DFT results

crystal, symmetry, theory, result
YScZn4, #71, DFT (r2SCAN), interband ε2 (3 eV) 8.0; interband ε2 (5 eV) 9.8
Sc3Rh2In4, #174, DFT (r2SCAN), interband ε2 (3 eV) 15; interband ε2 (5 eV) 8.5
Ag4Au3In2, P-1, DFT (r2SCAN), interband ε2 (3 eV) 5.3; interband ε2 (5 eV) 3.7
Y4N3, #139, DFT (r2SCAN), interband ε2 (0.5 eV) 16; interband ε2 (0.75 eV) 21; interband ε2 (1 eV) 15; interband ε2 (1.25 eV) 9.5; interband ε2 (1.5 eV) 4.7; interband ε2 (2 eV) 4.9
ZrPSe, #71, DFT (r2SCAN), interband ε2 (3 eV) 15; interband ε2 (5 eV) 13
Ba3Gd2O7, #139, DFT (r2SCAN), interband ε2 (0.5 eV) 0.77; interband ε2 (0.75 eV) 20; interband ε2 (1 eV) 17; interband ε2 (1.25 eV) 4.8; interband ε2 (1.5 eV) 2.1; interband ε2 (2 eV) 0.66
VO2Te, #12, r2SCAN+U, interband ε2 (0.5 eV) 48; interband ε2 (0.75 eV) 24; interband ε2 (1 eV) 14; interband ε2 (1.25 eV) 12; interband ε2 (1.5 eV) 9.4; interband ε2 (2 eV) 6.1
W2MoNiB3, #63, DFT (r2SCAN), interband ε2 (0.5 eV) 59; interband ε2 (0.75 eV) 54; interband ε2 (1 eV) 47; interband ε2 (1.25 eV) 35; interband ε2 (1.5 eV) 29; interband ε2 (2 eV) 28
Mg3Pt5, #55, DFT (r2SCAN), interband ε2 (3 eV) 11; interband ε2 (5 eV) 5.9
MgAg4Sb, #12, DFT (r2SCAN), interband ε2 (3 eV) 8.7; interband ε2 (5 eV) 4.2
ThSbSe, #129, r2SCAN+rVV10, interband ε2 (3 eV) 11; interband ε2 (5 eV) 13
Zr4InC2Bi, #187, DFT (r2SCAN), interband ε2 (0.5 eV) 57; interband ε2 (0.75 eV) 41; interband ε2 (1 eV) 33; interband ε2 (1.25 eV) 24; interband ε2 (1.5 eV) 21; interband ε2 (2 eV) 18